Computed values

C6H2B2Cl2O4 (No. 2), at a pressure of 6 GPa
functional: vdW-DF2
me*: 1.38 m₀

PtSn2TiSe8 (No. 10), with the lattice vectors of ZrSn2PtSe8
functional: HSE06+D3
calculated smallest valence-to-conduction band gap at the same k-point: 0.687 eV